DFT results

compound & symmetry & method & result \\
\hline
LaAuZnAl2 & I-4m2 & DFT (r2SCAN) & zinc 3d occupation number per atom 9.9; occupied Zn 3d band centre relative to EF -7.51 eV; aluminum 3p occupation number per atom 2.6; occupied Al 3p band centre relative to EF -2.64 eV \\
Hf₂V₃Mo & R3̄m & DFT (r2SCAN) & average imaginary part of the interband relative permittivity (800–2500 nm) 49 \\
Sc₃Rh₄Al & R3̄m & DFT (r2SCAN) & Bader partial charge averaged over Sc sites 1.58 e; Bader partial charge averaged over Rh sites -1.57 e; Bader partial charge averaged over Al sites 1.54 e \\
AuS & C2/c & DFT (r2SCAN) & average atomic basin volume of gold from Bader analysis 21.4 Å^3; average atomic basin volume of sulfur from Bader analysis 19.2 Å^3 \\